Calculations on Au6AsPS6 [#146] with LDA (remark: doubtful: it includes the strain energy of another functional's geometry) yield a mixing enthalpy with respect to R3c Au3PS3 and R3c Au3AsS3 of 1.026 meV per atom.